r2SCAN meta-GGA predicts that Ir₂S₃ (space group R-3c, no. 167) (300 K) has a frequency below which heat is carried (50%) of 83 cm-1 and a frequency below which heat is carried (90%) of 136 cm-1.
r2SCAN with spin–orbit coupling gives mobile holes (h⁺) in AgPdAuF₆ (space group P4₂nm, no. 102) (remark: The undoped crystal's own electrons and holes change the coefficient by 10 μV/K or more up to 10¹⁸ per cm³ at 300 K, up to 10²⁰ at 600 K and up to 10²¹ at 900 K, and the second set's often at heavier doping and lower temperature too. Those values, of which some even have their sign reversed, hang on the gap, and on giving electrons and holes the same relaxation time. r2SCAN usually makes a gap too narrow. HSE06 gives these bands a gap of 1.04 eV; The holes are so heavy that they may hop rather than move in bands, which the calculation assumes) a highest power factor over relaxation time (300 K) of 10 ×10¹⁰ W/(m K² s), a highest power factor over relaxation time (600 K) of 11 ×10¹⁰ W/(m K² s) and a highest power factor over relaxation time (900 K) of 8.9 ×10¹⁰ W/(m K² s).
r2SCAN meta-GGA predicts that Sr2PbO4 (space group Pbam) has a nearest neighbours (Pb–O) of 2.12 Å and a nearest neighbours (Sr–O) of 2.52 Å.
r2SCAN meta-GGA gives La₃YV₄O₁₆ (space group C222, no. 21) (300 K) a lattice thermal conductivity within one 100 nm grain (a) of 4.7 W/(m K), a lattice thermal conductivity within one 100 nm grain (b) of 3.6 W/(m K) and a lattice thermal conductivity within one 100 nm grain (c) of 3.5 W/(m K).
HSE06 hybrid DFT predicts that electron carriers in B1 NdSb has a highest power factor over relaxation time (300 K) of 1.1 ×10¹⁰ W/(m K² s), a highest power factor over relaxation time (600 K) of 4.2 ×10¹⁰ W/(m K² s) and a highest power factor over relaxation time (900 K) of 9.3 ×10¹⁰ W/(m K² s).
r2SCAN meta-GGA gives Hf₂ZrPt₄Sb₄ (space group I-42m, no. 121) (remark: signs depend on the cell's orientation) a piezoelectric strain coefficient (d14) of 0.6 pC/N and a piezoelectric strain coefficient (d36) of 1.0 pC/N.
HSE06 with spin–orbit coupling gives mobile holes (h⁺) in ZnAu₂F₈ (space group P2₁/c, no. 14) (remark: The holes are so heavy that they may hop rather than move in bands, which the calculation assumes) a highest power factor over relaxation time (300 K) of 17 ×10¹⁰ W/(m K² s), a highest power factor over relaxation time (600 K) of 23 ×10¹⁰ W/(m K² s) and a highest power factor over relaxation time (900 K) of 23 ×10¹⁰ W/(m K² s).
r2SCAN with spin–orbit coupling predicts that electron carriers in sarcopside-type Mg₃(PO₄)₂ has a highest power factor over relaxation time (300 K) of 2.9 ×10¹⁰ W/(m K² s), a highest power factor over relaxation time (600 K) of 8.0 ×10¹⁰ W/(m K² s) and a highest power factor over relaxation time (900 K) of 15 ×10¹⁰ W/(m K² s).
r2SCAN+rVV10 and r2SCAN predicts that Tl3SbS3 (space group R3m) has a largest longitudinal e of 0.30 C/m², a largest longitudinal d of 9.7 pC/N, a largest shear d of 18.5 pC/N, a size of hydrostatic d of 8.4 pC/N, a largest longitudinal g of 51.9 mV m/N and a largest thickness coupling k2 of 1.4 %.
r2SCAN meta-GGA predicts that Na2S (space group Pnma) has a static dielectric constant of 9.8. Experiment gives Na2S (Fm-3m) a static permittivity of 5.
r2SCAN meta-GGA gives LaRhIrO₆ (space group P-31c, no. 163) (600 K) a lattice thermal conductivity (a) of 2.8 W/(m K), a lattice thermal conductivity (b) of 2.8 W/(m K) and a lattice thermal conductivity (c) of 2.2 W/(m K).
r2SCAN+U gives Ca₃FeRhO₆ (space group R-3c, no. 167) a mean on site force constant (Ca) of 118 N/m, a mean on site force constant (Fe) of 218 N/m, a mean on site force constant (Rh) of 597 N/m and a mean on site force constant (O) of 176 N/m.